DFT results

Formula  Space group  System  Functional  Result
O₆Sr₂TiZr  Pm  -  r²SCAN+D3(BJ)-ATM  volume 17.3 Å³ per atom
AuCoSr₄  P4/mmm  -  HSE06  density of states within about 0.4 eV of the Fermi level 0.792 states/eV per atom; largest spin moment on one atom 2.063 μB
BiPSc₂  P6₃/mmc  external pressure of 1 GPa  HISS  calculated band gap 0.00 eV
VTe2  P63mc  -  HSE12  net magnetic moment 0.52 μB per atom